Computed values

Within r2SCAN, MgSb$_{2}$Se$_{2}$S$_{2}$ (space group C2/m) is found to have a magnetization M of 0.00 μ_B/atom.

Within r2SCAN, Sc$_{3}$TiRh$_{4}$AsTe$_{3}$ (space group P$\bar{4}$2m) is found to have a magnetization M of 0.00 μ_B/atom.

Within r2SCAN+U, CuSiO$_{3}$ (space group Pmma) is found to have a magnetization M of 0.00 μ_B/atom.

Within r2SCAN, La$_{3}$CI$_{6}$ (space group P$\bar{1}$) is found to have a magnetization M of 0.00 μ_B/atom.

Within r2SCAN, Ca$_{2}$CuNiN$_{2}$ (space group P4$_{2}$/mnm) is found to have a magnetization M of 0.17 μ_B/atom.

Within r2SCAN, Mg$_{2}$ZrAlB$_{8}$ (space group Pm) is found to have a magnetization M of 0.00 μ_B/atom.

TaOCl$_{2}$ (space group C2/m) was studied in r2SCAN+rVV10, where its magnetization M equals 0.00 μ_B/atom.

ScHS (space group P6$_{3}$/mmc) was studied in r2SCAN, where its magnetization M equals 0.00 μ_B/atom.

Ga$_{2}$Se$_{5}$ (space group C2/m) was studied in r2SCAN+rVV10, where its magnetization M equals 0.00 μ_B/atom.

Na$_{4}$CdP$_{2}$ (space group Cc) was studied in r2SCAN+rVV10, where its magnetization M equals 0.00 μ_B/atom.

Mg$_{3}$Sb$_{2}$ (space group I4$_{1}$/acd) was studied in r2SCAN, where its magnetization M equals 0.00 μ_B/atom.

Within HSE06+D3, GaTeI (space group Pmn2$_{1}$) is found to have a magnetization M of 0.00 μ_B/atom.

Within r2SCAN, Zr3B4Se (space group R-3m) is found to have a magnetization M of 0.00 μ_B/atom.

Within PBEsol, Hf$_{5}$ReOs$_{4}$ (space group R$\bar{3}$m) is found to have a magnetization M of 0.00 μ_B/atom.

Mg$_{3}$AuGa$_{3}$ (space group C2/m) was studied in r2SCAN, where its magnetization M equals 0.00 μ_B/atom.

Within r2SCAN, Sr$_{4}$CdSi$_{7}$ (space group R3) is found to have a magnetization M of 0.00 μ_B/atom.

Within r2SCAN+rVV10, LaThAs$_{2}$ (space group R$\bar{3}$m) is found to have a magnetization M of 0.00 μ_B/atom.

4H-SnS$_{2}$ was studied in r2SCAN+rVV10, where its magnetization M equals 0.00 μ_B/atom.

Pt2Al (space group Fm-3m) was studied in r2SCAN, where its magnetization M equals 0.00 μ_B/atom.

Na$_{2}$MgNb$_{4}$O$_{8}$ (space group P2/c) was studied in HSE06, where its magnetization M equals 0.00 μ_B/atom.

Within r2SCAN, Li$_{4}$NbO$_{4}$ (space group I4/m) is found to have a magnetization M of 0.00 μ_B/atom.

Ba$_{2}$RuO$_{5}$ (space group I4mm) was studied in r2SCAN, where its magnetization M equals 0.00 μ_B/atom.

HfRuP (space group P4/nmm) was studied in r2SCAN, where its magnetization M equals 0.00 μ_B/atom.

Na$_{3}$AgAu$_{2}$Se$_{3}$ (space group Pnma) was studied in r2SCANh, where its magnetization M equals 0.00 μ_B/atom.

Within r2SCAN+U, SrFeO$_{4}$ (space group I4$_{1}$/a) is found to have a magnetization M of 0.00 μ_B/atom.

La$_{2}$MgSiO$_{6}$ (space group R$\bar{3}$) was studied in PBEsol, where its magnetization M equals 0.00 μ_B/atom.

wurtzite AlSb (space group P6$_{3}$mc) was studied in r2SCAN, where its magnetization M equals 0.00 μ_B/atom.

OsGeSi (space group Cmce) was studied in r2SCAN, where its magnetization M equals 0.00 μ_B/atom.

Within optB86b-vdW, HfW$_{2}$O$_{8}$ (space group P$\bar{3}$m1) is found to have a magnetization M of 0.00 μ_B/atom.

GeC$_{3}$Cl (space group R32) was studied in r2SCAN, where its magnetization M equals 0.00 μ_B/atom.

Li$_{4}$CuZnSi$_{2}$ (space group P$\bar{6}$m2) was studied in r2SCAN, where its magnetization M equals 0.00 μ_B/atom.

Within r2SCAN, Zn7O6S (space group P63) is found to have a magnetization M of 0.00 μ_B/atom.